First-principles data

Compound; Case; Theory; Remark; Result
solid C6H14S2Te (SMILES CC(C)S[Te]SC(C)C); molecular crystal, sp. gr. P-1, Z(primitive) = 2; PBE0-D4//rev-vdW-DF2; the same calculation in rev-vdW-DF2 missed its lab check on differences between like compounds; "static sublimation energy (no vibrations) 96.1 kJ/mol; sublimation enthalpy at 298 K 91.8 kJ/mol; D4 dispersion part of the static sublimation energy 95.9 kJ/mol"
solid Ti(C12H21Si)2(NH2) (C12H21Si has SMILES Cc1c(C)c([Si](C)(C)C)[c-](C)c1C); molecular crystal, sp. gr. P-1, Z(primitive) = 2; PBE0-D4//rev-vdW-DF2; the same calculation in rev-vdW-DF2 missed its lab check on differences between like compounds; "static sublimation energy (no vibrations) 124.4 kJ/mol; sublimation enthalpy at 298 K (estimated as the static energy minus 2RT) 119.4 kJ/mol; D4 dispersion part of the static sublimation energy 151.7 kJ/mol"
solid Cr(C4H7)(C5H5)(CO)2 (C4H7 has SMILES C=C([CH2-])C); molecular crystal, sp. gr. P21/c, Z(primitive) = 4; PBE0-D4//rev-vdW-DF2; the same calculation in rev-vdW-DF2 missed its lab check on differences between like compounds; "static sublimation energy (no vibrations) 89.2 kJ/mol; sublimation enthalpy at 298 K 83.0 kJ/mol; D4 dispersion part of the static sublimation energy 84.4 kJ/mol"